We ran r2SCAN meta-GGA on Ga replacing Sn (site 2 of 2) in tetragonal Pd15AgSn4 [P4/mmm] (1 out of 8) and found that its a-axis lattice constant is 4.000 angstrom, its c is 19.72 angstrom, its avg. dopant–NN distance (12 neighbors) is 2.789 angstrom and its volume change per atom is -0.855 %.

When RuFeP2 [Pmc21] is calculated with DFT (PBEsol), the a-axis lattice constant is 3.045 angstrom, the unit-cell edge length b is 5.962 angstrom and the c is 5.296 angstrom.

When an Y substitutional in bcc Ta (1 out of 32) is calculated with r2SCAN meta-GGA, the a-axis lattice constant is 3.320 angstrom, the avg. dopant–NN distance (8 neighbors) is 2.963 angstrom and the volume change per atom is 1.303 %.

We ran r2SCAN meta-GGA on Ir replacing Si in hexagonal YSi2 [P6/mmm] (6.25% Ir substitution) and found that its a-axis lattice constant is 4.055 angstrom, its c is 4.021 angstrom, its avg. dopant–NN distance (3 neighbors) is 2.293 angstrom and its volume change per atom is -0.313 %.

We ran r2SCAN+rVV10 on orthorhombic WMoS2Te2 [Pmm2] and found that its a-axis lattice constant is 3.360 angstrom, its unit-cell edge length b is 13.61 angstrom and its c is 5.770 angstrom.

When B replacing C (site 7 of 7) in tetragonal Hf2Ta4NbC7 [I4mm] (7.14% B substitution) is calculated with r2SCAN meta-GGA, the a-axis lattice constant is 3.196 angstrom, the c is 31.64 angstrom, the avg. dopant–NN distance (6 neighbors) is 2.265 angstrom and the volume change per atom is 0.625 %.

When Si replacing As (site 2 of 2) in monoclinic Ga2PAs [Cm] (25% Si substitution) is calculated with r2SCAN meta-GGA, the a-axis lattice constant is 14.62 angstrom, the unit-cell edge length b is 3.871 angstrom, the c is 6.793 angstrom, the avg. dopant–NN distance (4 neighbors) is 2.385 angstrom and the volume change per atom is -0.526 %.

We ran r2SCAN meta-GGA on orthorhombic MgScTiS4 [Imma] and found that its a-axis lattice constant is 7.375 angstrom, its unit-cell edge length b is 7.489 angstrom and its c is 10.54 angstrom.